First-principles data

According to r2SCAN, the point defect Ag_Al in ordered Ga0.25Al0.75P (P-43m) (an ordered alloy) (remark: this charge state isn't settled) has a silver Bader net charge at a total defect charge of 0 of 0.19 e.